Calculations on aniline adsorbed on a free sheet of graphene (0.77 intact molecules per nm²) with r²SCAN+rVV10 yield a closest-contact distance between adsorbate C and surface C atoms not bonded to each other of 3.30 Å.